Simulation summary

Task: estimate the r²SCAN result for Rh₃Te₂ [Cmcm].
Answer: spectral extent of optical hyperbolicity 0.00 eV